the mean of r2SCAN and BEEF-vdW run on chemisorbed O on 1 ML Pt/Ir(111) after dosing 1000 L of O₂ at 250 K finished: adsorption energy of the last O atoms = -0.64 eV, mean O adsorption energy = -0.57 eV